Computed values

CrB-type zirconium monosilicide(010) slab, 4.9 Å film by PBEsol => calculated band-gap energy 0.00 eV [experimental value: bulk ZrSi (phase not stated): band gap 0 eV (metallic, no gap)]
orthorhombic Al2 Co1 Cu1 Ru2(100) slab (#65), 6.2 Å film by r2SCAN => calculated band-gap energy 0.00 eV
chromatite (calcium chromate), (110) surface, 13.0 Å film by r²SCAN+rVV10 (remark: doubtful) => calculated band-gap energy 2.49 eV
Mo5 W2, (001) surface slab, about 10 Å thick ({411} on the underlying cubic axes), with Nb for the outermost Mo by r2SCAN => calculated band-gap energy 0.00 eV